FeB (Cmcm), Li substitutional on Fe (LiFe), 1 in 12 | HSE06 (remark: doubtful) | substitution energy: 0.66 eV
GeBrAt (P3m1), Te substitutional on At (TeAt), 1 in 9 | rev-vdW-DF2 | substitution energy: 1.28 eV
Sr3In11 (C2/m), Ge substituting for In (10-fold site), 1 in 22 | HSE06 | substitution energy: 0.45 eV
CuAl2-type FeGe2, Mo substitutional on Ge (MoGe), 1 in 16 | SevenNet-0 (machine-learned potential) | substitution energy: -0.83 eV